| crystal | space group | method | highest polar LO phonon frequency [cm-1] |
|---|---|---|---|
| MgAl2Te4 | #82 | r²SCAN and r²SCAN+rVV10 | 345 |
| KZnAs | #194 | r²SCAN and r²SCAN+rVV10 | 272 |